Simulation summary

polar orthorhombic (Pca2_1) ZrO2, Ge on 6.25% of cation sites, uncompensated O vacancies on 1.56% of O sites, stress-free, one quasi-random Zr30Ge2O63 cell / r2SCAN+rVV10 / volume per cation: 33.94 Å^3 / mean anion polar displacement (fluorite reference): 0.243 Å
Si(100)-(2×1), with one H on each dimer atom, after replacing 5.1 H per nm² by F, removal of one surface atom as SiF(g), 1.18 nm² cell / RPBE//r2SCAN+rVV10 (remark: not checked against measurements; an upper bound) / lowest removal energy found among the sites, with any ligands supplied by the surface: 5.14 eV
the gas-phase reaction Hf(NMe2)3(O2CH) → HfH(NMe2)3 + CO2 / PBE0-D3(BJ) / transition-state imaginary wavenumber (magnitude): 205 1/cm / C-H distance of the breaking bond at the TS: 1.955 Å / Hf-O distance of the breaking bond at the TS: 2.550 Å / interatomic distance between hafnium and hydrogen in the transition state, for the bond that forms: 1.923 Å
surface reaction SiHCl3_ads → SiHCl2_ads + Cl_ads on NiSi(111), Ni/Si termination / harmonic transition-state theory on r2SCAN+rVV10//rev-vdW-DF2 (remark: the same calculation in rev-vdW-DF2 missed its lab check on barriers; a lower path, on which other bonds change too, may exist) / log10(kf/s⁻¹) at 200 °C: 5.3 / log10(kf/s⁻¹) at 300 °C: 6.6 / log10(kf/s⁻¹) at 400 °C: 7.5 / log10 of the site-normalized backward rate constant in s⁻¹ at unit coverages, 300 °C: -6.8 / log10 of the reaction probability per gas-surface collision at 300 °C: -6.0
α-Al2O3 (R-3c), Nb on Al's site, charge -1, 3 unpaired electrons, no free-carrier scattering, 1e20 defects/cm³, averaged over directions / HSE06 (partly with r2SCAN force constants) + T-matrix and Boltzmann transport (remark: the same calculation in r2SCAN missed its lab check on dopants that give free carriers; the defect's scattering is probably a little low; leaves out scattering by the defect's spin or reorientation) / phonon thermal conductivity at 200 K: 44.0 W/mK / phonon thermal conductivity at 400 K: 20.4 W/mK / phonon thermal conductivity at 600 K: 14.0 W/mK
YCu2Sn2 (P4/nmm), r2SCAN structure / r2SCAN meta-GGA / ballistic conductance per unit area across the (001) plane: 0.380 ×10¹⁵ S/m² / ballistic conductance per unit area across the (100) plane: 0.497 ×10¹⁵ S/m² / ballistic conductance per unit area across the (110) plane: 0.476 ×10¹⁵ S/m² / ballistic conductance per unit area across the (101) plane: 0.494 ×10¹⁵ S/m² / ballistic conductance per unit area across the (111) plane: 0.475 ×10¹⁵ S/m²
H2(ads) → 2 H(ads) on Cp-covered Ru(0001) (1.3 Cp nm⁻²), 1.59 nm² cell / r2SCAN+rVV10//rev-vdW-DF2 (remark: the same calculation in rev-vdW-DF2 missed its lab check on clean surfaces' barriers) / reaction barrier measured from the adsorbed reactant: 0.01 eV / reverse activation barrier from the separately adsorbed products: 0.77 eV / ETS − E(gas-phase reactant): -0.64 eV
(101) facet of SiO2 in the α-cristobalite phase capped with 4.9 F per nm², Cl atom (bonded to Hf; one of 4 alike) of intact adsorbed HfCl4, coverage 0.61 per nm² / PBEsol ΔSCF on r2SCAN+rVV10 geometries (remark: its lab check passed, but had no case like this) / Cl 2p3/2 core ionization energy (relative to the vacuum level of the surface with no adsorbate, calibrated using one experimental peak): 205.31 eV
free-standing rock-salt (Fm-3m) ZnO(100) slab with 12 cation layers, bare / r2SCAN+rVV10 (remark: not checked against measurements) / mean metal–ligand bond distance ⟨d⟩ in metal layer 1 numbered from the surface and averaged over the two faces: 2.125 Å / mean metal–ligand bond distance ⟨d⟩ in metal layer 2 numbered from the surface and averaged over the two faces: 2.132 Å / mean metal–ligand bond distance ⟨d⟩ in metal layer 3 numbered from the surface and averaged over the two faces: 2.129 Å / mean metal–ligand bond distance ⟨d⟩ in metal layer 4 numbered from the surface and averaged over the two faces: 2.130 Å / mean metal–ligand bond distance ⟨d⟩ in metal layer 5 numbered from the surface and averaged over the two faces: 2.130 Å / mean metal–ligand bond distance ⟨d⟩ in metal layer 6 numbered from the surface and averaged over the two faces: 2.130 Å
Si3Ge:Al (P-4m2, 4.17% of Si sites, [Al] = 1.5×10²¹ cm⁻³), ordered alloy, periodic array of neutral dopants, site beside 2 Si and 2 Ge, at the undoped r2SCAN lattice, site symmetry mm2, no spin-orbit coupling / HSE06 on r2SCAN geometries (remark: not checked against measurements; another form is close in energy, and other methods may prefer it) / hole Fermi energy (Ev − EF) with the acceptors replaced by host atoms and their holes compensated by jellium: 0.434 eV
SiF4* dissociation to SiF3* + F* on Si/Mo(110) with 14.3 Si atoms/nm², 1.12 nm² cell / rev-vdW-DF2 (remark: not checked against measurements) / reaction energy for separately adsorbed reactants and products: -0.18 eV
YCoAl2 (Cmcm), r2SCAN structure, axes a < c < b / PBEsol + Boltzmann transport with a constant relaxation time (remark: the same calculation in r2SCAN missed its lab check on Hall coefficients for a constant mean free path) / ordinary low-field Hall coefficient RH for B ∥ a at 295 K (negative for electrons): -2.23 ×10⁻¹⁰ m³/C / 295 K ordinary Hall coeff. (low field, B along b, − for electrons, + for holes): 1.83 ×10⁻¹⁰ m³/C / ordinary weak-field Hall coefficient at 295 K with the field along the c axis (negative for electron-like carriers): -0.568 ×10⁻¹⁰ m³/C / direction-averaged initial slope dρ_H/dB of the ordinary Hall resistivity at 295 K (negative if electron-like): -0.322 ×10⁻¹⁰ m³/C
otherwise H-saturated Si(001)(2×1), reaction GeH3* + H* → GeH2* + H2(g) (elimination from an adsorbed fragment; the group's H leaves with the other site's H) at the two atoms of one dimer (Ge-GeH3 and Ge-H), 2.36 nm² cell / RPBE//r2SCAN+rVV10 (remark: not checked against measurements) / reaction energy to the separated products at the best site found: 0.93 eV
α-AlF3(01-12) at the pentacoordinated surface site, reaction Al* + 3 F* + 3 SiCl4(g) → Al vacancy + AlCl3(g) + 3 SiFCl3(g) at a top Al atom (originally bonded to 5 F), 1.92 nm² cell / rev-vdW-DF2//r2SCAN+rVV10 (remark: r2SCAN+rVV10 missed its lab check on which materials etch) / energy change of the overall reaction per etched atom: 4.04 eV
amorphous In-Ga oxide (In:Ga = 2:1), In atom (neighbours O at 2.11, 2.17, 2.23, 2.26, 2.38 and 2.61 Å; H at 1.86 Å; nearest metal Ga at 3.00 Å; 1.86 Å from the defect) at an O vacancy holding one H (charge -1; as H on metal; the missing O was bonded to 2 In and 1 Ga; nearest metals In at 1.4 Å, In at 1.9 Å, Ga at 2.2 Å, In at 3.4 Å and In at 3.4 Å) / r2SCAN meta-GGA (remark: not checked against measurements; a learned potential made the glass; metals trap two of the electrons, and in HSE06 such forms are almost never as stable as charge +1; without the cell's charged background, about 0.2 eV higher per unit of positive charge; with the core hole its sign may differ) / initial-state In 1s core-level binding energy shift relative to the In average in the defect-free film: -0.24 eV / ΔEB(In 1s, initial state) with respect to the same site in the defect-free cell: 0.05 eV
single gas-phase pair of neutral Zn and Rh atoms, lowest electronic state found, head-on collision, by centre-of-mass energy / scalar-relativistic PBE0 (remark: not checked against measurements) / apsis of the collision at 1000 eV: 0.612 Å / apsis of the collision at 3000 eV: 0.4417 Å